Within LDA, HgCoC₄N₄Se₄ (No. 82) (remark: doubtful: it includes the strain energy of another functional's geometry) is found to have a formation energy of 0.3 eV/atom.